bcc Mo Σ13(510)[001] symmetric tilt GB with Cu solute, number of solute atoms per unit GB area = 1.32 nm⁻² | r2SCAN meta-GGA (remark: this method missed its lab check) | impurity segregation energy at its preferred segregation site, relative to its preferred site in bulk molybdenum (negative if bound): -1.02 eV